Simulation summary

| compound | space group | case | functional | remark | result |
|---|---|---|---|---|---|
| SiHI2 adsorbed on Co/Si-terminated CoSi(100) precovered with 1.3 iPr-amd per nm² | - | 1.56 nm² cell, iPr-amd: N,N'-diisopropylacetamidinate | rev-vdW-DF2 | a bond is so stretched that an adsorbate may be little more than its pieces | shortest adsorbate-to-substrate I–Co bond distance 2.58 angstrom; shortest adsorbate-to-substrate Si–Co bond distance 2.33 angstrom; shortest Si_ads–Si_surf distance 2.72 angstrom; shortest adsorbate-to-substrate H–Co bond distance 1.55 angstrom; internal Si-H bond length of the adsorbate 1.86 angstrom; internal Si-I bond length of the adsorbate 3.12 angstrom |
| bare Mo(110) | - | one impact of a neutral 50 eV Ar atom, incident at 75° from the normal, on a line that passes 1.83 Å from Mo at the top and 1.43 Å from Mo at the top, slab at 0 K, depths below the host's highest atom, negative above it | r2SCAN molecular dynamics | one trajectory, not a mean | projectile–nearest-atom separation at 153.8 fs 4.59 angstrom |
| the reaction Rh(cod)(Cp)* → Rh(cyclo[CCHCHCHCH])(cod)* + H* on Rh(111) precovered with 7.6 CO per nm² | - | 1.57 nm² cell, cod: 1,5-cyclooctadiene | RPBE//rev-vdW-DF2 | any barrier to entering the layer is left out | transition-state energy referenced to the vapor-phase reactant 1.02 eV |
| RP-phase Sr5Ti4O13 with 4 Ca_Sr per 2 f.u. | - | lowest arrangement found, stress-free, space group C2221, the ideal Ruddlesden-Popper cell's axes a ≤ b | PBEsol on r2SCAN+rVV10 geometries | not checked against measurements | average a-axis dynamical effective charge of calcium 2.31 e; average Z*bb(Ca) 2.31 e; average Born effective charge of Ca along the c axis 3.09 e; average a-axis dynamical effective charge of strontium 2.56 e; average Z*bb(Sr) 2.56 e; average Born effective charge of Sr along the c axis 2.29 e |
| (10-10) face of AlN, otherwise bare | - | reaction OH* → O* + H* (decomposition of an adsorbed fragment; the group's H moves to a surface N atom that is three or more bonds from its site, and its O atom bonds to a surface Al atom that is two bonds from its site) at two bonded surface atoms (Al-OH and N-H), 1.23 nm² cell | RPBE//r2SCAN+rVV10 | not checked against measurements | energy of reaction 0.15 eV |
| the gas-phase reaction Cu(C5Me5) → Cu + C5Me5 | - | - | a collision-limit estimate on r2SCAN-D4//PBE0-D3(BJ) | not checked against measurements | maximum possible log10 k∞ at 200 °C, k∞ in s⁻¹ -1.9; maximum possible log10 k∞ at 300 °C, k∞ in s⁻¹ 1.3; maximum possible log10 k∞ at 400 °C, k∞ in s⁻¹ 3.6 |
| OH-terminated m-ZrO2(-111) (4.5 bridging OH nm⁻²) | - | surface O atom (bonded to 3 Zr, and to Ga of the adsorbate; 1.0 Å below the adsorbate-free surface's top heavy atom) beside the adsorbed product of the step O-H* + GaMe3 → O-GaMe2* + CH4, coverage 0.75 per nm² | PBEsol ΔSCF on r2SCAN+rVV10 geometries | its lab check passed, but had no case like this; the product may have lower forms | O 1s binding energy (referenced to the vacuum level of the adsorbate-free surface, calibrated to one measured line) 534.79 eV; O 1s core-level shift with respect to the substrate line -0.04 eV |
| diamond cubic Si | Fd-3m | Au on Si's site next to interstitial Si, net spin 0 μB at charge +1 and 1 μB at charge 0 | DD-r2SCAN | it has rearranged away from the named sites; one charge is never the lowest (negative U); from an extrapolated curve; such values missed their lab check | relaxation energy in charge state 0, from the equilibrium geometry of charge state +1 0.14 eV |
| hexagonal MoP (molybdenum phosphide) | P-6m2, hexagonal | magnesium interstitial migration | r2SCAN meta-GGA | - | Bader charge of Mg in the lowest-energy configuration 1.54 e; magnetic moment of Mg in the lowest-energy state 0 μB; defect relaxation volume in the ground state 16.9 Å3; shortest Mg–P interatomic distance in the most stable configuration 2.17 angstrom; shortest Mg–Mo interatomic distance in the most stable configuration 2.53 angstrom |
| the gas-phase protolysis MoHCp(CO)3 + HCl → MoCpCl(CO)3 + H2 | - | - | ωB97M-V//ωB97X-D3(BJ) | this method missed its lab check on transition metals' reaction enthalpies | ΔH_rxn at 298 K -27.4 kJ/mol; reaction free energy ΔG at 100 °C and 1 bar -17.5 kJ/mol; reaction free energy ΔG at 200 °C and 1 bar -15.0 kJ/mol; reaction free energy ΔG at 300 °C and 1 bar -12.8 kJ/mol; reaction free energy ΔG at 400 °C and 1 bar -10.6 kJ/mol |
| a-InZnO (In:Zn = 1:5) | - | O atom (bonded to 4 Zn; 3.09 Å from the defect) at interstitial H (charge -1; as a hydroxyl; nearest metals Zn at 2.4 Å, Zn at 2.6 Å, Zn at 2.7 Å, Zn at 2.9 Å and Zn at 3.0 Å) | LAK on r2SCAN geometries | such values missed their lab check; a learned potential made the glass; it may ionize in a larger cell; metals trap two of the electrons, and in HSE06 such forms are almost never as stable as charge +1 | ¹⁷O quadrupole coupling constant (C_Q) -2.10 MHz |
| NiCl2* → NiCl* + Cl* on Ni-precovered Al/Ni-terminated NiAl(110) (22.4 Ni/nm²) | - | 0.94 nm² cell | r2SCAN+rVV10//rev-vdW-DF2 | the same calculation in rev-vdW-DF2 missed its lab check on clean surfaces' barriers; the surface itself rearranges; may include the slab's own magnetism; the layer rearranges into a higher form than its reference, and a lower one may exist; an adsorbed state may be short-lived; the saddle has no imaginary mode on a rigid slab; the program warned about an electronic state; the saddle is mainly another motion than the bond's breaking | Ea from the adsorbed reactant 0.00 eV |